Relaxed structures from a DFT study of an As vacancy near the interface of Al2O3 on As-terminated In0.5Ga0.5As(001)

They can include metastable forms and reference structures, such as a clean host or a free molecule. Learned potentials proposed many of the starting structures, and made any amorphous part.

A periodic cell (Al116As111Ga48H8In48O162, charge +3), relaxed in HSE06:
493
Lattice="11.849 11.7451 0 -11.849 11.7451 0 -0.5169 -0.4714 31.2563" pbc="T T T"
As 4.154 4.735 0.221
As -10.94 12.46 0.225
As 0.913 12.462 0.218
As 4.155 16.478 0.21
As -3.733 7.737 0.273
As -3.891 13.807 0.264
As 7.956 13.807 0.256
As -3.733 19.482 0.272
As -1.211 4.84 0.404
H 5.255 5.766 0.417
As -1.212 16.578 0.397
H 5.255 17.51 0.405
As 0.658 6.5 0.506
As 0.657 18.24 0.493
As -8.4 9.348 0.639
As 3.448 9.348 0.638
As -2.254 9.689 0.647
As 9.597 9.689 0.645
In -0.057 2.752 1.541
In -6.064 8.721 1.526
In 5.784 8.726 1.526
In -0.054 14.495 1.539
Ga -9.199 11.477 1.6
Ga 2.65 11.479 1.598
Ga 8.522 11.744 1.747
In -6.13 14.689 1.661
In 5.72 14.692 1.654
Ga -3.329 11.741 1.751
Ga 2.616 5.726 1.903
Ga -2.854 5.933 1.87
In -0.159 8.612 1.871
Ga 2.617 17.47 1.892
Ga -2.851 17.675 1.866
In -0.153 20.354 1.864
As -7.742 13.068 2.997
As 4.11 13.07 2.992
As -4.481 4.41 3.099
As -1.767 13.137 3.1
As 10.08 13.141 3.099
As -4.48 16.152 3.104
As 4.177 7.209 3.168
As -4.618 10.169 3.194
As 7.231 10.174 3.192
As 4.18 18.949 3.163
As 1.403 4.111 3.278
As 1.383 10.135 3.287
As 1.409 15.854 3.271
As 1.385 21.877 3.287
As -1.717 7.299 3.506
As -1.712 19.043 3.501
In -0.273 11.617 4.64
In 11.579 11.619 4.635
In -6.211 11.665 4.609
In 5.641 11.673 4.61
Ga -3.169 14.576 4.562
Ga 8.676 14.582 4.56
In -0.145 5.643 4.74
In 5.701 5.724 4.659
Ga 2.787 8.643 4.662
Ga 8.639 8.763 4.742
Ga -9.015 14.469 4.66
Ga 2.841 14.472 4.659
In -0.133 17.39 4.732
In 5.704 17.471 4.66
Ga 2.794 20.386 4.658
Ga -3.217 8.756 4.752
As -1.845 4.247 6.136
As 4.153 4.221 6.138
As -4.583 7.226 6.144
As 1.425 7.184 6.146
As 7.268 7.231 6.132
As -7.736 10.165 6.123
As 4.106 10.173 6.117
As -10.443 13.031 6.107
As 1.411 13.028 6.1
As -4.546 13.098 6.055
As 7.3 13.113 6.052
As -1.828 15.987 6.131
As 4.166 15.96 6.138
As 1.44 18.922 6.143
As -1.823 10.191 6.183
As 10.028 10.197 6.178
In -0.208 2.769 7.539
In -0.182 14.52 7.54
Ga 2.767 5.706 7.572
Ga -3.197 5.759 7.587
In -6.155 8.703 7.605
In -0.206 8.661 7.581
In 5.696 8.713 7.587
Ga -9.108 11.584 7.607
Ga 2.745 11.593 7.614
Ga -3.199 11.66 7.575
Ga 8.657 11.682 7.564
In -6.115 14.508 7.589
In 5.751 14.525 7.614
Ga -3.175 17.519 7.553
Ga 2.794 17.454 7.572
In -0.189 20.414 7.558
As 1.349 4.274 9.016
As 4.1 7.207 9.026
As 7.294 10.211 9.026
As -1.79 13.08 9.032
As 10.045 13.089 9.047
As -4.541 16.038 9.029
As 1.412 15.988 9.017
As -1.811 18.969 9.047
As -4.541 4.289 9.077
As -1.833 7.228 9.066
As -10.466 10.12 9.081
As 1.378 10.125 9.081
As -4.533 10.173 9.059
As -7.725 13.065 9.081
As 4.131 13.064 9.078
As 4.12 18.933 9.051
Ga -3.146 14.583 10.422
In -0.187 17.463 10.439
Ga -3.151 2.822 10.499
Ga 2.691 2.801 10.458
In -0.271 5.704 10.497
In 5.685 5.743 10.461
Ga 2.738 8.626 10.52
Ga -3.187 8.713 10.549
Ga 8.691 8.78 10.456
In -6.123 11.589 10.544
In -0.215 11.615 10.52
In 11.627 11.609 10.506
Ga 2.774 14.558 10.514
In 5.691 17.488 10.54
Ga 2.749 20.368 10.515
In 5.736 11.628 10.565
As 7.233 7.305 11.89
As 1.341 1.38 11.97
As -1.805 4.224 12.021
As 4.017 4.34 11.95
As -4.569 7.225 11.995
As 1.307 7.174 11.961
As -7.694 10.062 11.976
As 4.157 10.069 11.955
As -1.802 10.194 12.033
As 10.047 10.17 12.02
As -4.448 13.149 11.981
As 1.364 13.129 11.964
As 7.344 13.145 11.998
As -1.731 15.912 11.967
As 4.128 15.991 12.032
As 1.347 18.893 11.977
Ga -2.91 17.75 12.952
In -6.456 14.264 13.109
Ga -9.146 11.543 13.277
Ga 2.785 11.61 13.286
Ga -3.219 5.709 13.398
Ga 2.688 17.419 13.449
In -0.236 20.365 13.442
Ga 2.562 5.688 13.475
In -0.237 8.652 13.471
Ga -3.134 11.694 13.509
Ga 8.739 11.739 13.465
In 5.792 14.593 13.531
In -0.23 2.785 13.557
In -6.128 8.639 13.557
In 5.742 8.713 13.562
In -0.111 14.562 13.602
As 3.928 7.207 14.825
As -10.498 10.195 14.794
As 1.376 10.262 14.751
As -7.818 12.956 14.822
As 4.146 13 14.77
As -1.911 7.155 14.856
As -4.479 10.256 14.898
As 7.37 10.297 14.889
As -1.951 18.815 14.863
As 3.998 18.872 14.908
As -4.549 4.414 15.047
As -1.756 1.346 15.129
As 1.295 4.266 15.105
As -1.678 13.085 15.139
As 1.442 15.978 15.13
Ga 8.742 8.789 16.249
Ga -9.016 8.856 16.243
Ga 2.79 8.939 16.246
Ga -3.1 8.764 16.318
In -6.266 11.514 16.345
In 5.605 11.585 16.397
Ga 2.823 14.237 16.435
Ga -9.176 14.337 16.382
In -0.27 17.508 16.407
Ga -3.17 2.938 16.482
In -0.384 5.809 16.491
In 5.502 17.473 16.54
In -11.988 11.507 16.564
In -0.052 11.47 16.616
In 4.993 6 16.822
Ga -2.704 14.305 16.99
As -5.299 7.974 17.51
As 0.716 8.001 17.472
As 6.505 8.013 17.52
As 0.694 19.722 17.456
As -7.297 15.342 17.627
As -9.761 12.318 17.694
As 4.592 15.288 17.735
As -7.2 9.58 17.844
H 8.424 12.077 17.752
As 2.145 12.268 17.771
As 7.315 13.114 17.798
As -1.236 9.472 17.909
As 4.605 9.64 17.85
H -3.61 11.958 17.866
As -4.612 13.11 17.889
As -1.265 21.191 17.864
As -1.853 4.502 18.263
As -1.78 16.287 18.275
H 1.059 7.727 18.921
H 0.966 19.379 18.905
Al 3.051 3.939 19.425
Al 3.051 15.704 19.443
O 1.449 4.655 19.746
O -2.213 11.538 19.745
O 9.646 11.515 19.741
O -4.95 5.919 19.827
O 1.447 16.42 19.764
O -4.966 17.652 19.814
O 0.018 1.968 19.941
Al -0.133 3.753 19.873
Al -4.914 7.859 19.91
Al 6.918 7.864 19.914
Al -0.098 15.497 19.917
Al -3.198 5.724 19.988
Al -10.271 12.784 20.01
O 0.025 13.718 19.952
Al -3.226 17.461 20.006
Al 1.597 12.789 20.06
O -4.874 9.639 20.177
O 6.962 9.64 20.174
Al 7.477 13.504 20.239
O -7.253 12.062 20.328
O 4.566 12.088 20.333
O -3.053 7.5 20.395
Al -4.371 13.503 20.362
O -9.037 14.173 20.442
O -3.064 19.233 20.39
Al -1.421 1.068 20.507
O -2.697 2.348 20.529
O 3.851 5.158 20.536
Al -3.466 10.678 20.522
Al 8.37 10.684 20.509
Al -1.406 12.808 20.532
O -2.681 14.102 20.534
O 2.782 14.211 20.54
O 3.852 16.917 20.564
Al -6.149 10.822 20.718
Al 5.681 10.843 20.689
O -5.805 14.523 20.742
O 6.087 14.532 20.73
Al -7.376 13.648 20.839
Al 4.495 13.693 20.799
Al -6.35 5.766 20.883
Al 5.488 5.762 20.883
Al 2.159 5.832 21.036
O -4.661 11.896 21.047
O 7.175 11.918 20.984
O -6.374 7.534 21.09
O 5.471 7.528 21.091
Al 2.169 17.59 21.058
O -10.693 11.616 21.23
O 1.126 11.626 21.262
O 2.667 7.51 21.401
O 2.661 19.271 21.412
O -0.668 3.865 21.6
O -3.084 4.971 21.613
O 0.421 6.383 21.59
O -0.672 15.623 21.618
O -3.101 16.708 21.617
O 0.419 18.134 21.601
Al -1.982 8.245 21.666
Al -1.992 19.995 21.664
O -0.282 8.882 21.838
O -0.29 20.634 21.829
O -2.675 9.878 21.878
O 9.155 9.878 21.87
Al -2.493 3.334 22.027
Al -7.687 8.323 22.03
Al 4.157 8.33 22.026
O 4.77 10.04 22.042
Al -2.489 15.081 22.038
O -7.078 10.034 22.059
O -1.312 0.768 22.282
Al -11.184 10.411 22.345
O -1.327 12.521 22.301
O -5.591 5.136 22.404
Al 1.113 7.853 22.375
Al 0.662 10.401 22.363
O -5.605 16.88 22.403
Al 1.103 19.607 22.384
O 2.018 4.784 22.514
O -7.496 14.414 22.52
O 4.391 14.418 22.508
Al -5.701 15.085 22.48
Al 6.179 15.082 22.474
O 2.019 16.528 22.522
Al 0.208 5 22.641
O -4.07 14.285 22.6
O 7.804 14.309 22.643
Al 0.219 16.754 22.657
Al -3.912 5.9 22.934
Al 2.742 14.998 22.879
Al -3.923 17.647 22.942
Al 2.739 3.285 22.952
O -2.561 7.174 22.99
O -9.903 9.408 23.023
O 1.961 9.402 23.01
O -2.568 18.915 22.982
Al 9.746 10.847 23.226
Al -2.109 10.83 23.252
Al -0.416 1.868 23.352
O 1.264 2.458 23.373
Al -0.421 13.615 23.363
O 1.256 14.201 23.35
Al -7.048 10.979 23.62
Al 4.808 10.984 23.606
O -1.729 3.021 23.683
O -7.732 7.723 23.73
O 4.12 7.723 23.724
O -5.954 12.511 23.739
O 5.906 12.506 23.741
O -1.75 14.762 23.693
O -0.425 10.727 23.818
O -0.424 22.472 23.804
O -3.368 11.775 24.021
O 8.488 11.775 24.012
Al -4.366 13.231 24.012
Al 7.49 13.233 24.016
O 1.253 7.311 24.078
O 3.559 12.264 24.143
O 1.246 19.051 24.083
O -4.75 7.063 24.234
O -8.294 12.261 24.159
O -4.75 18.805 24.234
O -0.379 5.181 24.33
O -5.729 14.904 24.311
O 6.122 14.905 24.315
O -0.386 16.923 24.337
O -3.524 4.861 24.397
O -5.704 10.035 24.406
O 6.149 10.026 24.391
O -3.534 16.597 24.394
O -2.793 9.449 24.522
O 9.061 9.447 24.515
Al -7.193 13.672 24.491
Al 4.662 13.68 24.469
Al -3.035 7.724 24.626
Al -9.26 8.575 24.565
Al 2.594 8.579 24.562
Al -3.031 19.471 24.622
O 3.262 3.314 24.699
O 3.252 15.052 24.664
Al -6.443 7.187 24.799
Al 5.405 7.19 24.798
Al -1.875 4.306 24.917
O -8.073 9.965 24.869
O 3.781 9.969 24.859
Al -1.881 16.056 24.925
O -0.029 1.379 25.019
Al -4.121 10.463 24.987
Al 7.732 10.462 24.972
O -0.02 13.136 25.025
Al -5.159 4.63 25.119
Al -5.164 16.372 25.128
Al 1.504 2.358 25.284
O 5.126 5.486 25.287
Al 0.821 6.13 25.327
Al 1.525 14.119 25.258
O 5.127 17.229 25.28
Al 0.825 17.861 25.335
Al -11.979 11.434 25.398
Al -0.121 11.448 25.406
Al -8.817 11.435 25.704
Al 3.039 11.443 25.691
O -3.943 13.417 25.807
O 7.91 13.411 25.808
Al 3.619 16.373 25.848
Al 3.622 4.637 25.876
O -10.487 10.732 25.937
O 1.37 10.734 25.932
O -2.254 18.719 25.944
O 2.466 5.892 25.955
O -2.257 6.985 25.954
Al -6.511 9.843 26.021
Al 5.342 9.847 26.009
O 2.476 17.641 25.951
O 0.979 3.651 26.293
O -6.504 8.087 26.33
O 5.345 8.09 26.327
O 2.236 8.428 26.313
O -9.372 13.032 26.32
O 2.478 13.037 26.306
O -6.885 13.71 26.292
O 4.962 13.712 26.28
O 0.99 15.411 26.273
O 2.232 20.172 26.317
O -1.978 3.453 26.457
O -1.521 11.785 26.486
O 10.327 11.777 26.487
O -1.983 15.202 26.462
Al -2.31 1.664 26.609
O -4.718 10.247 26.618
O 7.134 10.248 26.604
Al -2.314 13.414 26.612
Al -5.272 14.07 26.79
Al 6.576 14.073 26.777
O -5.027 15.833 26.769
O 6.828 15.836 26.762
O 0.302 6.721 26.917
O -7.417 11.104 26.897
O 4.434 11.104 26.888
O 0.303 18.457 26.923
Al -1.262 7.557 27.258
O -0.694 9.253 27.268
Al 1.147 9.548 27.34
Al -1.264 19.297 27.252
O -0.696 20.993 27.266
Al 1.143 21.288 27.345
O 3.528 3.851 27.491
Al 2.15 6.981 27.487
O 3.529 15.597 27.473
Al 2.157 18.724 27.487
Al -8.339 13.776 27.575
Al 3.515 13.777 27.559
Al 1.114 3.647 28.022
Al -1.205 10.826 27.997
Al 10.643 10.821 27.997
Al 1.119 15.395 28.005
Al -6.629 7.61 28.063
Al 5.216 7.612 28.061
O 3.844 6.516 28.249
Al -2.146 3.7 28.316
Al -4.135 10.007 28.279
Al 7.713 10.007 28.267
Al -2.145 15.448 28.324
O 3.848 18.264 28.252
O -2.457 1.924 28.375
Al -5.08 4.841 28.36
O -5.247 6.575 28.44
O 6.597 6.576 28.439
O -3.421 8.453 28.381
O 8.425 8.451 28.37
O -11.365 11.116 28.377
O 0.487 11.125 28.369
O -2.458 13.672 28.379
O -4.929 13.759 28.449
O 6.92 13.76 28.438
Al -5.083 16.587 28.367
O 1.876 13.872 28.637
O 1.874 2.123 28.651
O -0.489 4.095 28.71
O 1.688 5.291 28.721
O 1.792 8.447 28.655
O -2.78 11.109 28.731
O 9.067 11.106 28.729
Al -7.078 11.211 28.663
Al 4.77 11.212 28.654
O -0.483 15.844 28.698
O 1.696 17.036 28.711
O 1.793 20.187 28.658
O -3.374 4.907 28.764
O -1.499 6.751 28.841
O -7.129 9.15 28.794
O 4.717 9.15 28.792
O -3.376 16.654 28.765
O -1.503 18.495 28.836
O -7.373 13.073 28.922
O 4.475 13.075 28.911
Al 3.625 4.893 29.004
O -5.281 11.161 29.029
O 6.566 11.16 29.017
Al 3.631 16.634 28.99
Al -3.397 6.849 29.108
Al -3.399 18.597 29.106
O -8.853 11.035 29.197
O 2.996 11.038 29.193
Al -3.834 12.538 29.222
Al 8.013 12.538 29.213
O -6.406 15.834 29.241
O 5.443 15.833 29.23
Al -0.075 17.48 29.338
Al -0.082 5.729 29.356
Al -10.285 12.188 29.363
Al 1.568 12.195 29.354
Al -8.777 9.273 29.587
Al 3.071 9.277 29.586
Al -6.16 14.093 29.715
Al 5.689 14.092 29.704
H -2.37 9.438 30.472
H 9.479 9.438 30.469

A periodic cell (Al116As111Ga48H8In48O162, charge +2, net moment 1 μB), relaxed in HSE06:
493
Lattice="11.849 11.7451 0 -11.849 11.7451 0 -0.5169 -0.4714 31.2563" pbc="T T T"
As 4.152 4.73 0.216
As -10.934 12.461 0.224
As 0.92 12.465 0.216
As 7.952 13.808 0.249
As 4.153 16.473 0.202
As -3.732 7.734 0.272
As -3.893 13.803 0.259
As -3.733 19.478 0.271
As -1.211 4.835 0.402
H 5.253 5.761 0.414
As -1.211 16.573 0.393
H 5.252 17.507 0.398
As 0.657 6.496 0.502
As 0.656 18.236 0.487
As -8.397 9.347 0.636
As 3.451 9.346 0.633
As -2.253 9.686 0.646
As 9.597 9.686 0.643
In -0.056 2.749 1.544
In -6.063 8.717 1.529
In 5.785 8.721 1.527
In -0.054 14.491 1.542
Ga -9.197 11.474 1.602
Ga 2.652 11.475 1.598
Ga 8.521 11.742 1.743
In -6.128 14.685 1.66
In 5.719 14.69 1.652
Ga -3.328 11.737 1.751
Ga 2.615 5.721 1.902
Ga -2.853 5.928 1.869
In -0.159 8.607 1.873
Ga 2.617 17.464 1.888
Ga -2.85 17.67 1.864
In -0.154 20.348 1.864
As -7.739 13.063 2.999
As 4.112 13.065 2.994
As -4.481 4.405 3.1
As -1.766 13.131 3.102
As 10.079 13.135 3.099
As -4.478 16.147 3.104
As 4.178 7.202 3.168
As -4.616 10.164 3.196
As 7.233 10.171 3.191
As 4.179 18.943 3.163
As 1.404 4.107 3.279
As 1.385 10.13 3.287
As 1.41 15.851 3.272
As 1.385 21.872 3.287
As -1.716 7.292 3.507
As -1.711 19.035 3.501
In -0.271 11.611 4.645
In 11.579 11.613 4.639
In -6.208 11.659 4.615
In 5.644 11.667 4.614
Ga -3.168 14.57 4.567
Ga 8.677 14.575 4.564
In -0.143 5.638 4.747
In 5.702 5.719 4.663
Ga 2.79 8.638 4.664
Ga 8.64 8.757 4.744
Ga -9.014 14.464 4.664
Ga 2.842 14.467 4.662
In -0.132 17.385 4.738
In 5.703 17.466 4.664
Ga 2.794 20.38 4.661
Ga -3.216 8.75 4.757
As -1.842 4.238 6.139
As 4.156 4.213 6.142
As -4.582 7.219 6.148
As 7.27 7.226 6.135
As -7.735 10.158 6.125
As 4.111 10.165 6.12
As -10.442 13.025 6.11
As 1.412 13.024 6.104
As -4.543 13.092 6.06
As 7.303 13.105 6.058
As -1.826 15.98 6.135
As 4.167 15.955 6.142
As 1.441 18.917 6.148
As 1.43 7.177 6.15
As -1.82 10.184 6.187
As 10.03 10.189 6.182
In -0.203 2.764 7.551
Ga -3.195 5.749 7.592
Ga 2.772 5.699 7.58
In -6.154 8.696 7.613
In -0.202 8.654 7.588
In 5.699 8.706 7.596
Ga -9.107 11.577 7.614
Ga 2.748 11.586 7.618
Ga -3.195 11.653 7.585
Ga 8.659 11.672 7.574
In -6.113 14.502 7.598
In -0.182 14.513 7.552
In 5.752 14.518 7.62
Ga 2.792 17.447 7.581
Ga -3.174 17.511 7.562
In -0.189 20.407 7.569
As 1.358 4.266 9.027
As 4.108 7.196 9.036
As 7.299 10.2 9.038
As -1.789 13.074 9.041
As -4.54 16.031 9.036
As 1.411 15.983 9.027
As -4.543 4.283 9.083
As -1.828 7.214 9.067
As -10.464 10.113 9.087
As 1.383 10.117 9.085
As -4.531 10.164 9.063
As -7.72 13.054 9.086
As 4.133 13.057 9.082
As 10.048 13.081 9.054
As 4.12 18.925 9.057
As -1.809 18.96 9.056
Ga -3.148 14.576 10.439
Ga -3.15 2.816 10.506
Ga 2.705 2.793 10.473
In -0.264 5.699 10.508
In 5.692 5.733 10.48
Ga 2.744 8.619 10.528
Ga 8.693 8.765 10.475
In -0.211 11.606 10.531
In 11.632 11.602 10.519
Ga 2.774 14.549 10.524
In -0.192 17.453 10.46
Ga 2.75 20.359 10.528
Ga -3.182 8.699 10.551
In -6.117 11.582 10.557
In 5.736 11.62 10.574
In 5.686 17.479 10.554
As 7.245 7.284 11.913
As 1.351 1.372 11.978
As -1.802 4.217 12.027
As 4.039 4.318 11.971
As -4.572 7.218 11.999
As 1.319 7.165 11.972
As -7.688 10.05 11.982
As 4.161 10.06 11.966
As -1.798 10.17 12.025
As 10.052 10.162 12.03
As -4.439 13.126 11.986
As 1.367 13.122 11.969
As 7.342 13.141 12.004
As -1.727 15.899 11.979
As 4.118 15.987 12.044
As 1.347 18.887 11.989
Ga -2.91 17.717 13.001
In -6.413 14.262 13.158
Ga -9.127 11.542 13.289
Ga 2.782 11.6 13.295
Ga -3.219 5.706 13.403
Ga 2.581 5.679 13.483
In -0.225 8.652 13.479
Ga -3.086 11.692 13.52
Ga 8.739 11.732 13.471
In 5.785 14.586 13.539
Ga 2.665 17.4 13.478
In -0.23 20.36 13.463
In -0.22 2.781 13.564
In -6.125 8.631 13.575
In 5.745 8.698 13.573
In -0.149 14.5 13.626
As 3.945 7.188 14.846
As -10.484 10.197 14.799
As 1.377 10.264 14.773
As -7.792 12.931 14.843
As 4.134 13.001 14.782
As -1.906 7.152 14.856
As -4.48 10.257 14.889
As 7.369 10.293 14.896
As -1.929 18.813 14.882
As 3.993 18.859 14.918
As -1.75 1.341 15.131
As 1.308 4.258 15.111
As -4.554 4.41 15.051
As -1.729 13.069 15.143
As 1.39 15.973 15.14
Ga -9.017 8.847 16.258
Ga -3.101 8.77 16.309
Ga 8.75 8.783 16.252
Ga 2.793 8.927 16.254
In -6.221 11.525 16.406
In 5.597 11.581 16.399
Ga 2.787 14.249 16.432
Ga -9.158 14.322 16.383
Ga -3.168 2.935 16.479
In -0.377 5.808 16.489
Ga -3.104 14.703 16.539
In -0.315 17.485 16.495
In -11.978 11.503 16.57
In -0.094 11.503 16.61
In 5.495 17.462 16.558
In 5.054 5.963 16.821
As -5.297 7.965 17.51
As 0.715 7.998 17.477
As 6.517 8.011 17.526
As 0.704 19.718 17.46
As -7.287 15.316 17.646
H -3.457 12.091 17.747
H 8.424 12.072 17.748
As -9.755 12.317 17.708
As 4.572 15.268 17.748
As 2.119 12.283 17.776
As -4.569 13.124 17.802
As 7.317 13.11 17.792
As -1.236 9.471 17.904
As -7.199 9.568 17.852
As 4.613 9.63 17.855
As -1.256 21.19 17.865
As -1.852 4.502 18.261
As -1.833 16.275 18.303
H 1.054 7.716 18.925
H 0.989 19.416 18.916
Al 3.051 3.943 19.428
Al 3.032 15.704 19.452
O 1.448 4.66 19.747
O -2.23 11.535 19.734
O 9.641 11.516 19.744
O -4.954 5.913 19.831
O 1.434 16.42 19.771
O -4.957 17.667 19.829
O 0.02 1.97 19.945
Al -0.132 3.754 19.872
Al -4.921 7.855 19.909
Al 6.923 7.867 19.924
Al -0.136 15.512 19.904
Al -3.201 5.724 19.985
Al -10.264 12.789 20.022
O 0.008 13.724 19.964
Al -3.202 17.481 19.999
Al 1.576 12.802 20.071
O -4.887 9.632 20.179
O 6.957 9.646 20.176
Al -4.389 13.494 20.243
Al 7.482 13.505 20.229
O -7.293 12.064 20.33
O 4.567 12.102 20.317
O -3.06 7.499 20.397
O -3.072 19.257 20.406
Al -1.419 1.068 20.506
O -2.694 2.349 20.527
O 3.853 5.167 20.536
Al -3.487 10.683 20.509
Al 8.365 10.687 20.512
Al -1.439 12.823 20.508
O -2.718 14.1 20.536
O -9.043 14.19 20.472
O 2.77 14.227 20.598
O 3.844 16.916 20.57
Al -6.174 10.822 20.683
Al 5.674 10.85 20.676
O -5.793 14.515 20.735
O 6.099 14.543 20.721
Al -7.371 13.655 20.835
Al 4.504 13.707 20.779
Al -6.356 5.762 20.883
Al 5.493 5.768 20.887
Al 2.16 5.839 21.035
O -4.689 11.91 20.996
O 7.17 11.923 20.982
O -6.381 7.529 21.091
O 5.468 7.534 21.097
Al 2.155 17.591 21.059
O -10.698 11.623 21.24
O 1.137 11.63 21.272
O 2.661 7.518 21.4
O 2.652 19.271 21.413
O -0.667 3.866 21.6
O -3.083 4.97 21.61
O 0.42 6.386 21.59
O -0.682 15.61 21.626
O -3.099 16.72 21.62
O 0.41 18.135 21.61
Al -1.994 8.256 21.664
Al -1.997 20.005 21.672
O -0.29 8.886 21.839
O -0.294 20.639 21.834
O -2.69 9.888 21.87
O 9.151 9.889 21.878
Al -2.491 3.335 22.024
Al -7.693 8.324 22.024
Al 4.152 8.337 22.022
O -7.086 10.036 22.047
O 4.762 10.05 22.034
Al -2.509 15.083 22.034
O -1.317 0.769 22.284
Al -11.187 10.412 22.349
O -1.34 12.513 22.285
O -5.59 5.137 22.406
Al 1.106 7.856 22.374
Al 0.659 10.405 22.361
O -5.606 16.879 22.407
Al 1.096 19.607 22.388
O 2.02 4.788 22.512
O -7.485 14.414 22.518
O 4.411 14.413 22.503
Al -5.688 15.081 22.476
Al 6.187 15.083 22.468
O 2.011 16.523 22.52
Al 0.211 5.001 22.639
O -4.064 14.312 22.646
O 7.809 14.308 22.642
Al 0.21 16.745 22.653
Al 2.736 14.975 22.812
Al 2.742 3.28 22.926
Al -3.91 5.901 22.929
Al -3.92 17.651 22.94
O -2.565 7.177 22.986
O -9.907 9.409 23.025
O 1.954 9.403 23.012
O -2.566 18.923 22.991
Al -2.106 10.862 23.223
Al 9.745 10.86 23.227
Al -0.413 1.871 23.346
Al -0.425 13.618 23.338
O 1.256 14.189 23.326
O 1.264 2.462 23.36
Al -7.047 10.982 23.607
Al 4.807 10.988 23.599
O -1.728 3.021 23.681
O -7.736 7.726 23.726
O 4.115 7.729 23.722
O -5.952 12.511 23.743
O 5.906 12.505 23.746
O -1.751 14.757 23.691
O -0.43 10.734 23.811
O -0.427 22.477 23.808
O -3.368 11.777 24.02
O 8.486 11.782 24.016
Al -4.365 13.233 24.018
Al 7.486 13.24 24.017
O 1.25 7.313 24.077
O 3.556 12.267 24.131
O 1.243 19.055 24.088
O -4.752 7.056 24.239
O 7.096 7.066 24.233
O -8.295 12.265 24.151
O -0.379 5.181 24.328
O -5.746 14.91 24.318
O 6.13 14.905 24.313
O -0.392 16.924 24.335
O -3.52 4.863 24.392
O -5.706 10.031 24.393
O 6.144 10.025 24.386
O -3.535 16.608 24.401
O -2.793 9.447 24.516
O 9.058 9.453 24.521
Al -7.193 13.677 24.483
Al 4.656 13.688 24.452
Al -3.035 7.725 24.624
Al -9.262 8.577 24.562
Al 2.591 8.582 24.557
O 3.244 15.049 24.635
Al -3.036 19.477 24.626
O 3.253 3.316 24.688
Al -6.448 7.186 24.793
Al 5.403 7.196 24.793
Al -1.874 4.307 24.912
O -8.074 9.969 24.862
O 3.777 9.974 24.854
Al -1.884 16.05 24.915
O -0.022 1.385 25.013
Al -4.121 10.458 24.973
Al 7.726 10.466 24.968
O -0.02 13.144 25.006
Al -5.16 4.64 25.108
Al -5.169 16.378 25.122
Al 1.53 14.127 25.228
Al 1.512 2.366 25.271
O 5.122 5.494 25.286
Al 0.82 6.129 25.325
O 5.12 17.227 25.269
Al 0.824 17.854 25.33
Al -11.976 11.444 25.397
Al -0.122 11.46 25.394
Al -8.816 11.44 25.695
Al 3.034 11.45 25.68
O -3.946 13.418 25.811
O 7.909 13.417 25.81
Al 3.609 16.367 25.824
Al 3.619 4.638 25.865
O -10.486 10.737 25.937
O 1.366 10.74 25.928
O 2.478 17.646 25.945
O 2.466 5.896 25.953
O -2.256 6.985 25.952
Al -6.512 9.846 26.009
Al 5.335 9.852 26.003
O -2.262 18.732 25.953
O 0.98 3.655 26.286
O -6.508 8.089 26.324
O 5.339 8.096 26.323
O 2.233 8.433 26.309
O -9.374 13.036 26.314
O 2.473 13.045 26.291
O -6.89 13.71 26.29
O 4.956 13.72 26.268
O 0.996 15.418 26.254
O 2.234 20.179 26.316
O -1.979 3.457 26.454
O -1.515 11.793 26.484
O 10.332 11.787 26.486
O -1.983 15.204 26.458
Al -2.313 1.669 26.607
O -4.719 10.247 26.606
O 7.126 10.255 26.601
Al -2.315 13.417 26.608
Al -5.277 14.076 26.783
Al 6.57 14.084 26.766
O -5.032 15.839 26.765
O 6.827 15.846 26.754
O 0.303 6.722 26.917
O -7.417 11.104 26.891
O 4.428 11.111 26.882
O 0.305 18.457 26.92
Al -1.258 19.3 27.249
Al -1.262 7.559 27.255
O -0.695 9.255 27.268
Al 1.145 9.554 27.335
O -0.695 20.997 27.267
Al 1.144 21.294 27.343
O 3.527 3.854 27.483
Al 2.151 6.988 27.48
Al 3.512 13.782 27.543
O 3.524 15.6 27.457
Al 2.159 18.729 27.478
Al -8.339 13.779 27.567
Al 1.113 3.649 28.015
Al -1.204 10.83 27.991
Al 10.641 10.826 27.994
Al 1.12 15.399 27.987
Al -6.631 7.615 28.057
Al 5.215 7.616 28.056
O 3.841 6.522 28.248
O 3.846 18.269 28.25
Al -2.148 3.706 28.311
Al -4.136 10.011 28.267
Al 7.705 10.016 28.263
Al -2.146 15.452 28.317
O -2.461 1.931 28.374
Al -5.083 4.847 28.352
O -5.249 6.581 28.436
O 6.595 6.578 28.435
O -3.423 8.457 28.38
O 8.412 8.461 28.38
O -11.367 11.121 28.377
O 0.486 11.127 28.368
O -2.46 13.676 28.376
O -4.932 13.766 28.444
O 6.914 13.769 28.429
Al -5.085 16.59 28.363
O 1.872 2.125 28.647
Al 4.766 11.22 28.646
O 1.871 13.875 28.625
O -0.49 4.099 28.704
O 1.689 5.289 28.72
O 1.793 8.453 28.651
O -2.781 11.112 28.722
O 9.063 11.113 28.721
Al -7.079 11.212 28.655
O -0.483 15.848 28.685
O 1.697 17.035 28.703
O 1.792 20.19 28.656
O -3.377 4.911 28.761
O -1.5 6.753 28.838
O -7.13 9.153 28.791
O 4.717 9.156 28.787
O -3.377 16.658 28.761
O -1.503 18.501 28.833
O -7.376 13.075 28.918
O 4.469 13.082 28.901
Al 3.623 4.895 28.996
O -5.282 11.165 29.018
O 6.561 11.171 29.012
Al 3.627 16.635 28.976
Al -3.399 6.854 29.104
Al -3.402 18.601 29.1
O -8.854 11.037 29.193
O 2.996 11.042 29.191
Al -3.837 12.542 29.213
Al 8.007 12.547 29.204
O -6.409 15.838 29.238
O 5.437 15.84 29.219
Al 1.568 12.201 29.348
Al -0.073 17.482 29.329
Al -0.081 5.732 29.35
Al -10.284 12.192 29.359
Al -8.777 9.274 29.584
Al 3.072 9.281 29.582
Al -6.164 14.096 29.71
Al 5.682 14.099 29.695
H -2.369 9.436 30.471
H -2.368 21.177 30.468
